Computed values

* Si6C3SnGe2 (Cm): PBE+D3 (remark: doubtful: it includes the strain energy of another functional's geometry) enthalpy of mixing ΔH_mix from the R3m end members Si2CSn and Si2CGe -3.334 meV atom⁻¹